Computed values

amorphous Ga-Zn oxide (Ga:Zn = 2:1), O atom (bonded to 2 Ga and 1 Zn; 3.24 Å from the defect) at interstitial H (charge -1; as H on metal; nearest metals Ga at 1.6 Å, Zn at 1.8 Å, Ga at 2.9 Å, Ga at 3.2 Å and Zn at 3.2 Å) by r²SCAN (remark: such values missed their lab check; a learned potential made the glass; usually not the lowest form at this charge; includes a lasting rearrangement of the glass) => ¹⁷O quadrupolar coupling constant C_Q 5.01 MHz, asymmetry parameter of the nuclear quadrupole interaction 0.44
HfSiO4 with an amorphous structure, reaction Hf-O + H2 → Hf-H + H-O of one molecule with one Hf-O bond, at one 2.1 Å bond picked for a low transition state, with the attacked Hf bonded to 5 O, and the leaving O to 3 Hf at angles of 97° and 108° to the bond by r²SCAN+rVV10 (remark: this method missed its lab check on reaction energies; a learned potential made the glass; the search is unsure in glasses with a metal; the attacked bond doesn't fully break) => energy of the product minus that of the free molecule plus the empty glass 0.90 eV
wurtzite Al0.67Sc0.33N with 8.33% B on the cation sublattice, (0001) film at -3% biaxial strain, one quasi-random Al28Sc16B4N48 cell, single domain by LDA (remark: not checked against measurements) => elastic constant C11 298 GPa, elastic constant C12 162 GPa, elastic constant C13 129 GPa, elastic constant C33 231 GPa, elastic constant C44 71 GPa
cassiterite (stannic oxide), F-vacancy pair (FO–VSn), charge -2, spin 1/2, about C1 symmetry, nucleus: Sn with 6 O at 2.06 to 2.08 Å, 3.57 Å from the atom with the most spin by r²SCAN on HSE06 geometries (remark: the isotropic part lacks core polarization) => ¹¹⁹Sn isotropic hyperfine parameter 35.1 MHz, ¹¹⁹Sn dipolar hyperfine coupling T (A∥ = a_iso + 2T) -1.01 MHz
3C-SiC (F-43m) containing 1.8×10²¹ cm⁻³ of substitutional N_C (3.7% of the C sublattice), periodic array of neutral dopants, at the undoped r2SCAN lattice, no spin-orbit coupling by TASK on r²SCAN geometries (remark: not checked against measurements) => height of the Fermi level above the conduction band bottom in the undoped crystal with the same free-electron density and a uniform neutralising background 0.766 eV
reaction Ir(MeCp)(cod)* → Ir(cyclo[CCH2CH2CHCHCH2CH2CH])(MeCp)* + H* on Ir(211), cod: 1,5-cyclooctadiene by harmonic transition-state theory on RPBE//rev-vdW-DF2 => log10 k_fwd (s⁻¹) at 200 °C 10.1, log10 k_fwd (s⁻¹) at 300 °C 10.6, log10 k_fwd (s⁻¹) at 400 °C 11.0, log10 of the reverse rate coefficient in s⁻¹ per surface site at 300 °C, for unit coverages of the reacting species -3.5, log10 of the reactive uptake coefficient per gas-surface collision at T = 300 °C 0.0
α-cristobalite SiO2(101) with 4.9 Q³ silanols/nm², surface O atom (bonded to Si, and to Hf of the adsorbate; 0.3 Å below the adsorbate-free surface's top heavy atom) beside the adsorbed product of the step O-Hf(NEtMe)3* + N2H4 → O-Hf(NEtMe)2(NHNH2)* + HNEtMe (earlier: Hf(NEtMe)4 binds at O-H and loses NEtMe as HNEtMe), coverage 0.61 per nm² by r²SCAN on r²SCAN+rVV10 geometries (remark: the product may have lower forms) => Bader charge on O in the ground state -1.48 e, atoms-in-molecules (AIM) charge on O with the core vacancy present and its charge counted -0.84 e
beta-Ga2O3 (C2/m), interstitial O, in its lowest form at each charge by HSE06 (remark: the supercell may bias an open shell's anisotropy; not checked against measurements) => minimum principal component of the elastic dipole tensor, charge state +1, Fermi level at the valence band maximum (positive for expansion) 7.6 eV, second-largest principal value of the elastic dipole tensor Pij at q = +1 with the Fermi level at the valence band edge (positive sign for expansion) 10.3 eV, largest elastic dipole eigenvalue at charge +1, Fermi energy at the valence-band maximum (positive if the lattice expands) 14.9 eV
P + Zr system (two neutral atoms in free space), lowest electronic state found, head-on collision, by centre-of-mass energy by scalar-relativistic Hartree-Fock (remark: not checked against measurements) => distance of closest approach at 1000 eV 0.526 Å, distance of closest approach at 3000 eV 0.3522 Å
InGaZnO4 quenched into the amorphous state at 270 K ps⁻¹, O atom (bonded to 1 In, 1 Ga and 1 Zn; to 2 In, 1 Ga and 1 Zn without the defect; 3.98 Å from the defect) at an O vacancy holding one H (charge -1; as H on metal; the missing O was bonded to 2 In and 1 Zn; nearest metals In at 1.9 Å, In at 2.0 Å, In at 2.6 Å, Ga at 3.2 Å and Ga at 3.3 Å) by r²SCAN (remark: not checked against measurements; a learned potential made the glass; metals trap two of the electrons, and in HSE06 such forms are almost never as stable as charge +1; includes a lasting rearrangement of the glass; without the cell's charged background, about 0.2 eV higher per unit of positive charge; with the core hole its sign may differ) => O 1s XPS binding energy shift (initial-state approximation) referenced to the mean of all O sites in the defect-free film 0.20 eV, initial-state O 1s core-level binding energy shift relative to the same atom in the defect-free structure 0.05 eV
the reaction CoCl* → Co* + Cl* on Si-terminated CoSi2(111) precovered with 16.1 Si per nm², 1.12 nm² cell by r²SCAN+rVV10//rev-vdW-DF2 (remark: this method puts whole depositions too far uphill) => ΔE_rxn (species adsorbed separately) 0.03 eV
the gas-phase dissociative electron attachment e⁻ + InMe2Et → InMe2 + C2H5⁻ by PBE0-D3(BJ)//ωB97X-D3(BJ) (remark: not checked against measurements) => minimum energy thermochemically required for the reaction at 0 K 2.73 eV
Nb2N (diniobium nitride) (P-31m), Cu diffusion by exchange with a vacancy, on Nb's site, paired with a vacancy of Nb by PBEsol on r²SCAN geometries (remark: the same calculation in r2SCAN missed its lab check) => activation energy of diffusion at a fixed vacancy concentration 2.71 eV
clean Si(001)-2×1, with its top two layers of Ge, reaction SiHCl3(g) → SiHCl2* + Cl* (dissociative adsorption; the two halves go to the two atoms of one dimer) at whichever two nearby dimer atoms give the lowest path (bare Ge and bare Ge), 2.36 nm² cell by RPBE//r²SCAN+rVV10 (remark: not checked against measurements) => adsorption energy before reaction (negative if bound) 0.18 eV, E(product) − E(separated reactants) -0.59 eV
CuAu-type In0.5Ga0.5As, H interstitial (H_i), an ordered alloy, in its lowest form at each charge by HSE06 (remark: not checked against measurements) => variation in defect formation energy with Fermi level at the top of the valence band, charge state +1, isotropic volume change of -1.5% 91 meV, variation in defect formation energy with Fermi level at the top of the valence band, charge state +1, isotropic volume change of +1.5% -88 meV, E_form(ε_biax = -2%) − E_form(ε_biax = 0), (001) plane, q = +1, EF = EV 219 meV, E_form(ε_biax = +2%) − E_form(ε_biax = 0), (001) plane, q = +1, EF = EV -183 meV, E_form(ε = -1%) − E_form(ε = 0), uniaxial σ ∥ [100] in tetragonal indexing, q = +1, EF = EV, lowest-energy orientation 72 meV, E_form(ε = +1%) − E_form(ε = 0), uniaxial σ ∥ [100] in tetragonal indexing, q = +1, EF = EV, lowest-energy orientation -40 meV
bimolecular surface reaction of N(CH3)2 and NH3 adsorbates to HN(CH3)2 and NH2 adsorbates on the (110) face of molybdenum by harmonic transition-state theory on RPBE//rev-vdW-DF2 => log10(kf/s⁻¹) at 200 °C, per site at unit coverages 5.7, log10(kf/s⁻¹) at 300 °C, per site at unit coverages 6.8, log10(kf/s⁻¹) at 400 °C, per site at unit coverages 7.7, log10 of the reverse rate coefficient in s⁻¹ per surface site at 300 °C, for unit coverages of the reacting species 6.3
wurtzite AlN (P63mc), vacancy of N, charge 0, spin 1/2, about Cs symmetry, nucleus: Al with 3 N at 1.88 to 1.90 Å, with the most spin by PBEsol on HSE06 geometries (remark: the isotropic part lacks core polarization) => ²⁷Al isotropic hyperfine coupling constant 194 MHz, b(²⁷Al) = (A∥ − A_iso)/2 14.2 MHz
near-interface Sn_Ga plus H in an a-SiO2/a-InGaZnO4 stack, 0.2 Å into the amorphous InGaZnO4 from interface 1 by HISS (remark: one site in one model; one charge is only metastable; the glass itself may hold the carrier; the same calculation in HSE06 missed its lab check) => +2/0 CTL referenced to the VBM of amorphous InGaZnO4 3.97 eV
the reaction cyclo[C(CH)CH(O)CHCCCH]* → CHCCHCCCHCHO* on Ru(10-11) by rev-vdW-DF2 => r‡(C–C), breaking bond 2.02 Å, magnitude of the TS imaginary frequency with the slab atoms held fixed 432 cm-1, net adsorbate charge at the transition state from Bader analysis -1.46 e, zero-point energy correction to the forward activation energy -0.10 eV
diamond cubic silicon (Fd-3m), Co at a substitutional site (CoSi), charge 0, spin 1/2, about C3v symmetry, nucleus: Co with 4 Si at 2.31 to 2.33 Å, part of the defect and with the most spin by HSE06 (remark: transition-metal guests' couplings missed their lab check; not fully relaxed; may be spin-contaminated; the orbital term is left out, and may be large) => cobalt-59 hyperfine interaction tensor eigenvalue closest to zero 54.9 MHz, intermediate-magnitude principal value of the ⁵⁹Co hyperfine tensor -176 MHz, cobalt-59 hyperfine interaction tensor eigenvalue of greatest magnitude -176 MHz, core contribution to the ⁵⁹Co Fermi-contact hyperfine constant -447 MHz
polar Pca2₁ Hf0.5Zr0.5O2 containing Ca on 3.12% of cation sites together with compensating O-site vacancies on 1.56% of O sites, (001) film at +2% biaxial strain, one quasi-random Zr16Hf15CaO63 cell, single domain, axis 1 the long one and 3 along the polarization as counted from fluorite by LDA (remark: not checked against measurements) => piezoelectric coefficient e33 -2.00 C/m2, piezoelectric coefficient e31 -1.93 C/m2, piezoelectric coefficient e32 -1.68 C/m2, piezoelectric coefficient e15 -0.38 C/m2, piezoelectric coefficient e24 0.55 C/m2
reaction Mo(N(CH3)2)(NH2)* → Mo(N(CH3)2)* + NH2* on Mo/N-terminated β-Mo2N(001) by harmonic transition-state theory on RPBE//rev-vdW-DF2 => log10 k_fwd (s⁻¹) at 200 °C 1.2, log10 k_fwd (s⁻¹) at 300 °C 3.2, log10 k_fwd (s⁻¹) at 400 °C 4.7, log10 of the reverse rate coefficient in s⁻¹ per surface site at 300 °C, for unit coverages of the reacting species 11.2
aqueous oxidation of the Si-Ge bond of Si(GeH3)(OH)2-GeH3 (a cluster model of SiGe) by peracetic acid with HF, 3 further explicit waters, etchant at 1 mol/L, its parts already together, multistep oxidation by PBE0-D3(BJ)/SMD//B3LYP-D4 (remark: this method missed its lab check) => complexation free energy at 25 °C (reactant complex minus separated reactants) 5.7 kJ/mol, activation free energy ΔG‡ from the isolated reactants to TS1 at 25 °C (H transfer with formation of the Si-O bond) 67.6 kJ/mol, relative Gibbs energy of the intermediate adduct (25 °C, separated reactants taken as zero) 49.8 kJ/mol, Gibbs energy at 25 °C of the 2nd TS (forming bond Ge–O, breaking bonds Si–Ge and O–O) minus that of the separated reactants 69.9 kJ/mol, ΔG of the product complex vs. separated reactants (25 °C) -457.0 kJ/mol
amorphous 3:1:2 indium-gallium-zinc oxide, O atom (bonded to 2 In and 2 Zn at 1.93 to 2.19 Å), defect-free, quenched sample 2 by r²SCAN (remark: such values missed their lab check; a learned potential made the glass) => ¹⁷O quadrupolar coupling constant C_Q -2.12 MHz, asymmetry parameter of the nuclear quadrupole interaction 0.55
NiSi (nickel monosilicide) (Pnma), MnP-type structure, axes b < a < c, in biaxial tension in (010), equal strains in the plane, free along its normal by r²SCAN => volume strain εV at 0.8% in-plane biaxial strain 0.5 %, volume strain εV at 2% in-plane biaxial strain 1.1 %, volume strain εV at 2.5% in-plane biaxial strain 1.3 %, volume strain εV at 2.8% in-plane biaxial strain 1.2 %, volume strain εV at 3% in-plane biaxial strain 1.2 %, volume strain εV at 3.5% in-plane biaxial strain 1.1 %
gaseous Hf(SMe)4, name: tetrakis(methanethiolato)hafnium by binary-encounter-Bethe (BEB) theory on Hartree-Fock orbitals with an ωB97M-V threshold (remark: not checked against measurements; Hartree-Fock's electronic state may differ from DFT's) => electron-impact ionization rate constant (Maxwellian EEDF, Te = 2 eV) 1.2e-15 m³/s, electron-impact ionization rate constant (Maxwellian EEDF, Te = 3 eV) 8.7e-15 m³/s, electron-impact ionization rate constant (Maxwellian EEDF, Te = 5 eV) 5e-14 m³/s, electron-impact ionization rate constant (Maxwellian EEDF, Te = 10 eV) 2.3e-13 m³/s
second transition state in the aqueous cleavage of the Si-O bond of Si(CH2SiH3)(OH)2-OSiH3 (a cluster model of a low-k film or a silane's monolayer) by acid hydrolysis with H3O⁺, 3 further explicit waters, etchant at 1 mol/L, associative path; at this point: Si-O breaks and H transfer by ωB97M-V/SMD//B3LYP-D4 => Wiberg bond index (WBI) for the Si-O bond to the departing group 0.30, partial charge on the central Si from IAO population analysis 1.79 e, IAO charge on the leaving O -0.84 e
gaseous MoO2Cl2(py)⁻, doublet, anion of: dichlorodioxo(pyridine)molybdenum by ωB97X-D3(BJ) => centre-to-ligand Mo–O distance 1.713 Å, length of the shortest bond between central Mo and ligand Cl 2.388 Å, longest Mo–Cl distance from the central atom to a ligand 2.393 Å, interatomic distance d(Mo-N) 2.311 Å, θ_Cl-Mo-Cl 93 deg, Cl-Mo-N bond angle (min.) 82 deg
C adsorbed on free-standing single-layer InSe by r²SCAN+rVV10 (remark: the same atoms are lower as another defect; such values missed their lab check) => E(2+/+) - E_VBM -0.86 eV, E_CBM - E(2+/+) 2.93 eV, (+2/+1) charge transition level relative to the vacuum level -7.13 eV, E(+/0) - E_VBM 0.48 eV, E_CBM - E(+/0) 1.59 eV, (+1/0) charge transition level relative to the vacuum level -5.79 eV
CH2OH* → CHOH* + H* on the Sc/Si-terminated ScSi(010) surface (lattice constants c < a < b) by rev-vdW-DF2 => C-H bond length in the transition state (breaking bond) 1.73 Å, magnitude of the TS imaginary frequency with the slab atoms held fixed 884 cm-1, net adsorbate charge at the transition state from Bader analysis -1.28 e, zero-point energy correction to the forward activation energy -0.18 eV
electron ionization of gaseous CH2OH with neutral loss of CH2 to leave OH⁺ and 2 free electrons, parent molecule: hydroxymethyl radical by ωB97M-V//ωB97X-D3(BJ) (remark: not checked against measurements) => minimum energy thermochemically required for the reaction at 0 K 17.54 eV
initially bare (10-10) surface of wurtzite ZnO after O→S exchange of 6.0 per nm², 1.34 nm² cell by HSE06//r²SCAN+rVV10 => vacuum level offset between the modified and unmodified surfaces (modified minus unmodified), referenced to the bulk-like region of the slab 0.39 eV